Calculated properties

With DFT-HSE06, we obtain for Cu2O3 [Fdd2] an a-axis length of 9.547 Å, a lattice constant b of 11.67 Å, a c-axis lattice parameter of 3.587 Å, a theoretical density of 5.821 g/cm³, a ⟨dNN⟩ of 1.799 Å and a closest atom–atom distance of 1.780 Å.